First-principles data

LDA gives C<sub>6</sub>H<sub>9</sub>N<sub>3</sub>S<sub>2</sub> [P2<sub>1</sub>] (remark: doubtful) a mean electron effective mass of 2.74 m_e.
OFR2 gives GaTaO4 [C2/m] (remark: doubtful) a mean electron effective mass of 1.52 m_e.
rev-vdW-DF2 gives Hf<sub>2</sub>Sn<sub>3</sub>Se<sub>10</sub> [P-3m1] a mean electron effective mass of 0.38 m_e.
PBEsol predicts that BaSnZrTiO<sub>6</sub> [P4mm] (-0.75% equibiaxial strain in (001)) (remark: doubtful) has a mean electron effective mass of 0.79 m_e.
r2SCAN gives C8H4Cr2Te8P2 [Cmce] (remark: doubtful) a mean electron effective mass of 0.65 m_e.
rVV10 gives C<sub>2</sub>H<sub>7</sub>N<sub>3</sub>O<sub>2</sub> [P-1] a mean electron effective mass of 3.35 m_e.
AM05+U predicts that CaLaPTe [R3m] has a mean electron effective mass of 0.37 m_e.
r2SCAN gives Pb<sub>3</sub>SnTe<sub>3</sub>S [Cm] a mean electron effective mass of 0.17 m_e.
PBEsol predicts that Mg<sub>3</sub>P<sub>2</sub>O<sub>8</sub> [Cmce] (+1% equibiaxial strain in (001)) has a mean electron effective mass of 0.43 m_e.
LDA predicts that C8H4As2 [P21/c] (remark: doubtful) has a mean electron effective mass of 1.76 m_e.
rev-vdW-DF2 gives α-tin selenide [Pnma] (-0.75% uniaxial deformation along [001]) (remark: doubtful) a mean electron effective mass of 0.15 m_e.
PBEsol predicts that Ga3BP4 [I-42m] (at 12 GPa) has a mean electron effective mass of 0.31 m_e.